First-principles data

HSE06 gives Ni substituting for Al (NiAl) in α-alumina (space group R-3c) (lowest-energy structure taken separately for each charge) (remark: the supercell may bias an open shell's anisotropy; not checked against measurements) a minimum principal component of the elastic dipole tensor, charge state -1, Fermi level at the valence band maximum (positive for expansion) of 1.9 eV, an intermediate principal double-force moment of the defect (elastic dipole, positive = expansive), charge -1, Fermi level at the top of the valence band of 10.7 eV and a maximum principal elastic dipole, charge -1, EF − E_VBM = 0 (positive for expansion) of 10.7 eV.
HSE06 gives Al on Hf's site in HfO2 (space group Pca21) (in its lowest form at each charge) (remark: not checked against measurements) a minimum principal component of the elastic dipole tensor, charge state -1, Fermi level at the valence band maximum (positive for expansion) of -7.8 eV, an intermediate principal double-force moment of the defect (elastic dipole, positive = expansive), charge -1, Fermi level at the top of the valence band of -5.5 eV and a maximum principal elastic dipole, charge -1, EF − E_VBM = 0 (positive for expansion) of 3.8 eV.
HSEsol predicts that a B–Ga defect pair (BSi–GaSi) in c-silicon (lowest-energy structure taken separately for each charge) (remark: the pair may not be bound) has a minimum principal component of the elastic dipole tensor, charge state -2, Fermi level at the valence band maximum (positive for expansion) of -9.4 eV, an intermediate principal double-force moment of the defect (elastic dipole, positive = expansive), charge -2, Fermi level at the top of the valence band of -9.4 eV and a maximum principal elastic dipole, charge -2, EF − E_VBM = 0 (positive for expansion) of -8.8 eV.
DD-r2SCAN gives Be on C's site in 4H-SiC (space group P63mc) (in its lowest form at each charge) (remark: the same atoms are lower as another defect; the spin is unsure; not checked against measurements) a lowest principal value of the force dipole tensor at defect charge q = 0 (positive when it dilates the crystal) of 9.6 eV, a middle principal value of the elastic dipole tensor Pij at q = 0 (positive = expands the crystal) of 9.6 eV and a largest principal value of the elastic dipole tensor in charge state 0 (positive for lattice expansion) of 21.4 eV.
HSE06 predicts that a F–F defect pair (F(O)–F(i)) in IGZO (InGaZnO4) (space group P2/m) (cation-ordered cell, minimum-energy defect configuration for every charge state) (remark: not checked against measurements) has a lowest principal value of the force dipole tensor at defect charge q = 0 (positive when it dilates the crystal) of 7.5 eV, a middle principal value of the elastic dipole tensor Pij at q = 0 (positive = expands the crystal) of 14.1 eV and a largest principal value of the elastic dipole tensor in charge state 0 (positive for lattice expansion) of 17.4 eV.
HSE06 predicts that a Li–H defect pair (Li(Ga)–H(i)) in beta-gallium oxide (space group C2/m) (lowest-energy structure taken separately for each charge) (remark: the supercell may bias an open shell's anisotropy; not checked against measurements) has a minimum principal component of the elastic dipole tensor, charge state +1, Fermi level at the valence band maximum (positive for expansion) of -3.2 eV, an intermediate principal double-force moment of the defect (elastic dipole, positive = expansive), charge +1, Fermi level at the top of the valence band of 4.1 eV and a maximum principal elastic dipole, charge +1, EF − E_VBM = 0 (positive for expansion) of 10.5 eV.
r2SCAN gives P substituting for N (PN) in wurtzite aluminum nitride (space group P63mc) (lowest-energy structure taken separately for each charge) (remark: not checked against measurements) a minimum principal component of the elastic dipole tensor, charge state +2, Fermi level at the valence band maximum (positive for expansion) of 4.5 eV, an intermediate principal double-force moment of the defect (elastic dipole, positive = expansive), charge +2, Fermi level at the top of the valence band of 18.5 eV and a maximum principal elastic dipole, charge +2, EF − E_VBM = 0 (positive for expansion) of 32.3 eV.
r2SCAN predicts that interstitial Cl (Cl(i)) in wurtzite gallium nitride (space group P63mc) (lowest-energy structure on the migration pathway) (remark: a rival form or path lies close; not checked against measurements) has a minimum principal component of the elastic dipole tensor, charge state +1, Fermi level at the valence band maximum (positive for expansion) of 15.3 eV, an intermediate principal double-force moment of the defect (elastic dipole, positive = expansive), charge +1, Fermi level at the top of the valence band of 22.2 eV and a maximum principal elastic dipole, charge +1, EF − E_VBM = 0 (positive for expansion) of 32.4 eV.
HSE06 gives a Si–O defect pair (Si(La)–O(i)) in hexagonal lanthanum oxide (space group P-3m1) (lowest-energy structure taken separately for each charge) (remark: the pair may not be bound; not checked against measurements) a minimum principal component of the elastic dipole tensor, charge state +1, Fermi level at the valence band maximum (positive for expansion) of -3.3 eV, an intermediate principal double-force moment of the defect (elastic dipole, positive = expansive), charge +1, Fermi level at the top of the valence band of 1.3 eV and a maximum principal elastic dipole, charge +1, EF − E_VBM = 0 (positive for expansion) of 15.2 eV.